Q: What does PBEsol give for a Zr–vacancy defect pair (Zr_La–V_La) in hexagonal lanthanum oxide (P-3m1) (in the lowest form on its migration path) (remark: a rival form or path lies close; not checked against measurements)?
A: The relaxation volume in charge state -2 with the Fermi level at the valence band maximum is -1.6 Å³ and the Ω_rel for q = -2 with EF at the conduction-band minimum is -2.3 Å³.

Q: What does r²SCAN+rVV10 give for a C atom (in C9H24HfN3; bonded to 3 H and C; one of 3 alike) of the adsorbed product of the step Si-H* + Hf(NEtMe)4 → Si-Hf(NEtMe)3* + HNEtMe on Si(100)-(2×1):H with H–Si–Si–H dimers (coverage 0.85 per nm²) (remark: the product may have lower forms)?
A: The length of the C–H bond is 1.09 angstrom, the d(C–C) is 1.53 angstrom and the Δz above the uppermost heavy atom of the adsorbate-free surface is 5.4 angstrom.

Q: What does DD-r²SCAN give for Mn on Hf's site in HfZrO4 (Pc) (an ordered alloy, in its lowest form at each charge) (remark: not checked against measurements)?
A: The (2−/−) defect level above the top of the valence band is 3.07 eV, the rate of change with pressure of ET − EV for the (-1/-2) level is 41 meV/GPa and the pressure dependence of the (-1/-2) level depth below EC, d(EC − ET)/dP is -27 meV/GPa.

Q: What does r²SCAN+rVV10 give for a shorted capacitor of wurtzite GaN (0001) between Ta(110) electrodes (8 cation planes thick, bcc Ta strained to fit the film, single domain, planes counted from the interface that the polarization points away from) (remark: not checked against measurements; an interface reacted)?
A: The local density of states at the Fermi energy in cation plane 1 is 0.071 per eV per cation, the local density of states at the Fermi energy in cation plane 2 is 0.0076 per eV per cation, the local density of states at the Fermi energy in cation plane 3 is 0.0016 per eV per cation, the local density of states at the Fermi energy in cation plane 4 is 0.00055 per eV per cation, the local density of states at the Fermi energy in cation plane 5 is 0.00093 per eV per cation and the local density of states at the Fermi energy in cation plane 6 is 0.0055 per eV per cation.